Calculated properties

crystal  space group  case  measured  theory  remark  surface formation energy [J/m2]
Ge1 Sc2(001) slab  P4/nmm, No. 129  14.8 Å film  -  r2SCAN meta-GGA  -  0.99
Cu1 Ta1(001) slab  P4/nmm, No. 129  15.1 Å film  -  PET-MAD-S 1.6 (machine-learned potential)  -  3.30
Ag1 Ni4 S8(001) slab  F-43m, No. 216  4.8 Å film  -  MS-B86bl  doubtful: it includes the strain energy of another functional's geometry  0.21
ordered Li3As0.5Sb0.5(11-20) slab  P-6m2, No. 187  11.2 Å film  -  mBEEF  doubtful: it includes the strain energy of another functional's geometry  0.57
Pt(311) slab  Fm-3m, No. 225  3.5 Å film  Pt (Fm-3m): mean surface energy 2.28 J/m² (solid at melting point)  HSE12s  doubtful: it includes the strain energy of another functional's geometry  1.90
Al2 Ga2 Mn3(100) slab  C2/m, No. 12  4.0 Å film  -  N12  doubtful: it includes the strain energy of another functional's geometry  1.94
Pt2NiCu5  R3m  (11-20) surface, 3.9 Å film  -  EAM (force field)  -  2.24
Co1 Mo5 Nb6(001) slab  Immm, No. 71  13.5 Å film  -  r2SCAN meta-GGA  -  2.87
Cu1 Ni1 Si1 Sr1(11-20) slab  P-6m2, No. 187  8.1 Å film  -  r2SCAN meta-GGA  -  1.20
Hf1 Si1 Ti1(010) slab  Pnma, No. 62  3.6 Å film  -  r²SCAN+SOC  doubtful: it includes the strain energy of another functional's geometry  2.30
Ni3 Rh2(0001) slab  R-3m, No. 166  10.3 Å film  -  r2SCAN meta-GGA  -  2.24
C1 Ti1 V1(110) slab  I41md, No. 109  8.5 Å film  -  PET-OMat-S (machine-learned potential)  -  2.03
LaPdGeP  P4/nmm  (100) surface, 6.2 Å film  -  PET-OMat-S (machine-learned potential)  -  1.10
N2 W1 Y1(001) slab  Pnma, No. 62  15.6 Å film  -  MACE-MPA-0 (machine-learned potential)  -  1.83
ZrCrGe  P-62m  (10-10) surface, 17.5 Å film  -  PET-OMat-S (machine-learned potential)  -  2.00
Ag2Cu2In  R-3m  (10-11) surface, 10.0 Å film  -  HSE06 hybrid DFT  doubtful: it includes the strain energy of another functional's geometry  0.48
ordered Cd0.25Hg0.75Te(11-20) slab  R3m, No. 160  11.5 Å film  -  Stillinger-Weber (force field)  -  0.46
Ni2SeTe2  P-1  (001) surface, 9.9 Å film  -  HSE06 hybrid DFT  doubtful: it includes the strain energy of another functional's geometry  -0.07
Cd1 Hg1 Se3 Zn1(010) slab  Cm, No. 8  6.3 Å film  -  SCAN+rVV10  doubtful: it includes the strain energy of another functional's geometry  0.41
Au1 Ga2 Sn1 Sr1(100) slab  Imm2, No. 44  4.4 Å film  -  mBEEF  doubtful: it includes the strain energy of another functional's geometry  0.75
Au8AgZn6  R-3  (10-11) surface, 11.9 Å film  -  DFT (PBEsol)  doubtful: the cells may differ in a second way, such as a distortion that only some of them made, so their differences needn't come from the stated change  0.68
V2Ni13  P-1  (010) surface, 11.4 Å film  -  PET-OMat-S (machine-learned potential)  -  2.75
Ga8 Ge1 Pt6(0001) slab  R-3, No. 148  10.5 Å film  -  PET-OMAD-S (machine-learned potential)  -  1.11
Au5 Sn4(001) slab  I4/m, No. 87  6.1 Å film  -  PET-OMat-S (machine-learned potential)  -  0.33
Al2 Mo1 O6(001) slab  P42/mnm, No. 136  8.6 Å film  -  r2SCAN meta-GGA  -  1.49
Hf1 Mo4 Ta5(110) slab  P4/mmm, No. 123  9.1 Å film  -  r2SCAN meta-GGA  -  2.57
Cd3 Mg1 S2 Se2(11-20) slab  R3m, No. 160  8.4 Å film  -  MACE-MPA-0 (machine-learned potential)  -  0.30
Ba1 Ga2 Pd2 Y1(11-20) slab  P-3m1, No. 164  4.5 Å film  -  HSE06 hybrid DFT  doubtful: it includes the strain energy of another functional's geometry  0.95
Co2Ni3Al2  C2/m  (110) surface, 9.8 Å film  -  MEAM (force field)  -  2.19
Ga1 Ir2 La1 Ti1(100) slab  I-4m2, No. 119  4.1 Å film  -  PET-OMat-S (machine-learned potential)  -  1.27
Al4 As2 In1 Sb3(010) slab  Cm, No. 8  6.4 Å film  -  SevenNet-0+D3(BJ) (machine-learned potential)  -  0.64
Ge1 Nb8(100) slab  Fmmm, No. 69  9.2 Å film  -  HSE06 hybrid DFT  doubtful: it includes the strain energy of another functional's geometry  2.22